With r²SCAN, we obtain for B on Si's site next to a vacancy of O in Si2N2O (space group Cmc21) (in its lowest form at each charge) (remark: not checked against measurements) a minimum principal component of the elastic dipole tensor, charge state -1, Fermi level at the valence band maximum (positive for expansion) of -5.1 eV, a middle eigenvalue of the elastic dipole tensor, charge state -1, E$_{F}$ at the valence band maximum (positive for lattice expansion) of -3.5 eV and a maximum eigenvalue of the elastic dipole tensor P$_{ij}$ for q = -1 and E$_{F}$ = E$_{VBM}$ (positive = expansive) of 3.3 eV.

Calculations on an O atom (bonded to C; one of 2 alike) of intact adsorbed Mo(CO)6 on uncovered (110) face of tantalum (coverage = 0.81/nm2) with PBEsol ΔSCF on r2SCAN+rVV10 geometries (remark: its lab check passed, but had no case like this; a charge-transfer final state, so the main line may lie higher) yield a BE(O 1s) relative to the Fermi edge with single-line experimental calibration of 532.32 eV.

Calculations on ZnTe (F-43m) with Sb on 3.12% of the Te sites (5.6×10²⁰ cm⁻³) (periodic array of neutral dopants, at the undoped r2SCAN+rVV10 lattice, no spin-orbit coupling) with LAK on r2SCAN geometries (remark: not checked against measurements) yield a ΔE$_{VBM}$ (doped minus undoped, host cores aligned) of 0.159 eV, a Bloch spectral weight of the VB edge of 87 %, a Sb character of the VBM of 12 %, a change in CBM energy due to doping, with the host atom cores as reference of 0.055 eV, a fraction of spectral weight preserved at the conduction band edge of 96 % and a proportion of the CBM wavefunction residing on Sb of 0.9 %.

Calculations on interstitial sulfur in alpha-quartz germanium dioxide (at the global minimum of its migration energy profile) with HSE (remark: a rival form or path lies close; not checked against measurements) yield a lowest eigenvalue of the elastic dipole tensor in charge state 0 (positive for lattice expansion) of 2.2 eV, a P$_{2}$ (q = 0), elastic dipole tensor eigenvalue with P$_{1}$ ≤ P$_{2}$ ≤ P$_{3}$ (positive for expansion) of 5.7 eV and a highest principal component of the elastic dipole tensor, P$_{max}$ (charge state 0, positive for expansion of the host) of 11.4 eV.

Calculations on the protolytic ligand substitution of TaI₅(g) with (CH₃)₂NNH₂(g) that produces Ta(CH₃N(CH₃)NH)I4(g) and releases HI(g) with ωB97X-D3(BJ) yield a ΔS$_{r}$(T = 298 K, P = 1 bar) of -24.5 J/(mol K) and a zero-point energy correction to the reaction enthalpy of -13.2 kJ mol⁻¹.

With rev-vdW-DF2, we obtain for dissociation of adsorbed Si$_{2}$H$_{6}$ into 2 adsorbed SiH$_{3}$ on the Si-terminated NiSi$_{2}$(111) surface precovered with 15.6 Ni per nm² (in-plane cell area 1.15 nm²) (remark: this method missed its lab check on clean surfaces' barriers; the surface itself rearranges; it binds differently on the clean surface) a coverage-induced shift of the transition-state energy from its clean-surface value, both relative to the gas phase of -2.77 eV.

Calculations on antisite indium on the phosphorus sublattice in ZB indium phosphide (N↑ − N↓ equivalent to 2 μB at q = +2 and 3 μB at q = +1) with DD-r2SCAN (remark: the spin is unsure; such values missed their lab check) yield an energy released on relaxing charge state +2 from the equilibrium geometry of charge state +1 to its own of 0.22 eV, a Huang–Rhys S of the final charge state +2 after a vertical transition at the geometry of charge state +1 of 21, an effective phonon energy at charge +2, +2/+1 configuration coordinate of 9 meV, an energy released on relaxing charge state +1 from the equilibrium geometry of charge state +2 to its own of 0.42 eV, a Huang–Rhys S of the final charge state +1 after a vertical transition at the geometry of charge state +2 of 26 and an effective phonon energy at charge +1, +2/+1 configuration coordinate of 16 meV.

With RPBE ΔSCF on r2SCAN+rVV10 geometries, we obtain for a C atom (bonded to H and 2 C, and to 2 Co of the surface; one of 2 alike) of intact adsorbed RuCp2 on uncovered (0001) face of cobalt (coverage = 1.19/nm2) (remark: its lab check passed, but had no case like this; partly dissociated, with a bond stretched by over 18%; at best metastable, as a reacted form is lower) a BE(C 1s) relative to the Fermi edge with single-line experimental calibration of 284.30 eV.

With ωB97M-V/SMD//B3LYP-D4, we obtain for NH$_{4}$⁺-assisted Si–Ge cleavage by aqueous HF$_{2}$⁻ in the SiH(OH)$_{2}$-GeH$_{3}$ model of SiGe (associative mechanism, 3 additional explicit waters, preformed etchant complex at 1 mol/L) (remark: this method missed its lab check) a reactant-complex free energy at 25 °C, referenced to the free reactants of 20.5 kJ mol⁻¹, a G(TS1) − G(separated reactants) for Si–F formation at 25 °C of 52.6 kJ mol⁻¹, a ΔG of the first intermediate (adduct) vs. separated reactants at 25 °C of 29.3 kJ mol⁻¹, a Gibbs free energy of TS2 (Si–Ge bond cleavage) relative to the separated reactants at 25 °C of 46.7 kJ mol⁻¹, a Gibbs free energy of the second intermediate (bond cleaved, new group on the central atom) relative to the separated reactants at 25 °C of 20.6 kJ mol⁻¹ and a ΔG of the product complex vs. separated reactants (25 °C) of -97.2 kJ mol⁻¹.

With r²SCAN, we obtain for Rh on Al's site in AuAl2 (space group Fm-3m) a Rh Bader charge of -0.42 e, a local magnetic moment on Rh of 0 μB, a relaxation volume ΔV$_{rel}$ of -0.5 Å3, a minimum Rh-Au distance of 2.69 angstrom and a minimum Rh-Al distance of 2.93 angstrom.

Calculations on AlAs (F-43m) with O on 3.12% of the As sites (6.8×10²⁰ cm⁻³) (periodic array of neutral dopants, at the undoped r2SCAN lattice, site symmetry 3m, no spin-orbit coupling) with TASK on r2SCAN geometries (remark: not checked against measurements) yield a doping-induced shift ΔE of the lowest sublevel of the split CB edge for minority-spin electrons of -0.266 eV, a spectral weight carried by the lowest level split from the bottom of the conduction band, for minority spin of 16 %, a doping-induced energy shift of the second-lowest CBM sublevel, minority spin of 0.031 eV, a spectral weight of the second-lowest-energy component of the split conduction band minimum in the minority-spin channel of 65 %, a doping-induced energy shift of the 3rd-lowest sublevel of the split conduction band edge, minority spin of 0.344 eV and a minority-spin spectral weight of the third-lowest split conduction-band-edge level of 16 %.

With r2SCAN+rVV10//rev-vdW-DF2, we obtain for the reaction Si2H6* → 2 SiH3* on Co/Si-terminated CoSi(100) precovered with 3.2 Me-amd per nm² (1.56 nm² cell, Me-amd: N,N'-dimethylacetamidinate) (remark: not checked against measurements; it may split as it lands; the layer has a lower arrangement that the search missed; the slab's lower magnetic state isn't used) a reaction energy relative to isolated adsorbed species, without coadsorbate interactions of -0.64 eV.